Simulation summary

Crystal; Symmetry; Functional; Result
Tl5IBr4; I4/mmm; r2SCAN+rVV10; "mean Bader charge (Tl) 0.65 e; mean Bader charge (I) -0.56 e; mean Bader charge (Br) -0.68 e"
LaZrGe3; P63/mmc, no. 194; r2SCAN; "mean Bader charge (La) 1.58 e; mean Bader charge (Zr) 1.28 e; mean Bader charge (Ge) -0.95 e"
YPtAl2; Pnma; r2SCAN; "mean Bader charge (Y) 1.65 e; mean Bader charge (Pt) -4.03 e; mean Bader charge (Al) 1.19 e"
Sr2PbCdCl8; P2/m, no. 10; r2SCAN+rVV10; "mean Bader charge (Sr) 1.63 e; mean Bader charge (Pb) 1.36 e; mean Bader charge (Cd) 1.26 e; mean Bader charge (Cl) -0.74 e"
Hf4Fe2In5; P2/m, no. 10; r2SCAN; "mean Bader charge (Hf) 1.27 e; mean Bader charge (Fe) -1.26 e; mean Bader charge (In) -0.51 e"
Mg2Pd4Ga3; C2/m, no. 12; r2SCAN; "mean Bader charge (Mg) 1.61 e; mean Bader charge (Pd) -0.99 e; mean Bader charge (Ga) 0.24 e"
Na6Ca3P4S16; R3m, no. 160; r2SCAN; "mean Bader charge (Na) 0.87 e; mean Bader charge (Ca) 1.56 e; mean Bader charge (P) 1.51 e; mean Bader charge (S) -1.00 e"
FrAtCl2; R-3m; r2SCAN+rVV10; "mean Bader charge (Fr) 0.87 e; mean Bader charge (At) 0.39 e; mean Bader charge (Cl) -0.63 e"
BaUNpS6; P-31c, no. 163; r2SCAN+rVV10; "mean Bader charge (Ba) 1.58 e; mean Bader charge (U) 2.20 e; mean Bader charge (Np) 2.05 e; mean Bader charge (S) -0.97 e"
AcTeF; P63/mmc, no. 194; r2SCAN+rVV10; "mean Bader charge (Ac) 2.14 e; mean Bader charge (Te) -1.27 e; mean Bader charge (F) -0.87 e"
C14H32Gd2O28; P-1; r2SCAN+rVV10; "mean Bader charge (Gd) 2.30 e; mean Bader charge (H) 0.49 e; mean Bader charge (C) 1.04 e; mean Bader charge (O) -1.25 e"
Pr3Co11B4; P6/mmm, no. 191; r2SCAN; "mean Bader charge (Pr) 1.40 e; mean Bader charge (Co) -0.19 e; mean Bader charge (B) -0.52 e"
NASICON-type LiTi2(PO4)3; -; r2SCAN; "mean Bader charge (Li) 0.93 e; mean Bader charge (Ti) 2.47 e; mean Bader charge (P) 3.91 e; mean Bader charge (O) -1.47 e"
C5H8ClN5O6; P-1, no. 2; r2SCAN+rVV10; "mean Bader charge (C) 1.24 e; mean Bader charge (H) 0.48 e; mean Bader charge (O) -1.12 e; mean Bader charge (N) -1.33 e; mean Bader charge (Cl) 3.32 e"
Ag2GeO3; Cmc21, no. 36; r2SCAN; "mean Bader charge (Ag) 0.62 e; mean Bader charge (Ge) 2.44 e; mean Bader charge (O) -1.23 e"
Sr6Mg2N; Fm-3m, no. 225; r2SCAN; "mean Bader charge (Sr) 1.11 e; mean Bader charge (Mg) -2.07 e; mean Bader charge (N) -2.05 e"
Y3Rh2Ge7; Cmmm, no. 65; r2SCAN; "mean Bader charge (Y) 1.70 e; mean Bader charge (Rh) -1.07 e; mean Bader charge (Ge) -0.43 e"
Sr2Rh3PdGe4; P-4m2, no. 115; r2SCAN; "mean Bader charge (Sr) 1.40 e; mean Bader charge (Rh) -0.79 e; mean Bader charge (Pd) -0.55 e; mean Bader charge (Ge) 0.03 e"
TiGeSe; P4/nmm; r2SCAN; "mean Bader charge (Ti) 1.51 e; mean Bader charge (Ge) -0.51 e; mean Bader charge (Se) -1.00 e"
HfNb3Sn2C2; P3m1, no. 156; r2SCAN; "mean Bader charge (Hf) 1.62 e; mean Bader charge (Nb) 1.27 e; mean Bader charge (Sn) -0.74 e; mean Bader charge (C) -1.97 e"
CH3O4PZn; R-3, no. 148; r2SCAN+rVV10; "mean Bader charge (Zn) 1.44 e; mean Bader charge (H) 0.26 e; mean Bader charge (C) -0.15 e; mean Bader charge (P) 3.63 e; mean Bader charge (O) -1.43 e"
HfIrCuSn; F-43m, no. 216; r2SCAN; "mean Bader charge (Hf) 1.66 e; mean Bader charge (Ir) -1.81 e; mean Bader charge (Cu) -0.16 e; mean Bader charge (Sn) 0.31 e"
AcBiTiO6; P-31c; r2SCAN; "mean Bader charge (Bi) 2.61 e; mean Bader charge (Ac) 2.42 e; mean Bader charge (Ti) 2.35 e; mean Bader charge (O) -1.23 e"
Y4AsTe3; Cmmm, no. 65; r2SCAN+rVV10; "mean Bader charge (Y) 1.67 e; mean Bader charge (As) -2.13 e; mean Bader charge (Te) -1.52 e"